Simulation summary

intermetallic Fe₂Pt₃Ni₃ in Pmmm
functional: PBEsol
enthalpy of formation: -0.16 eV per atom

mercury bismuth bromide (Hg₂BiBr) in R3m
functional: LDA
enthalpy of formation: -0.14 eV per atom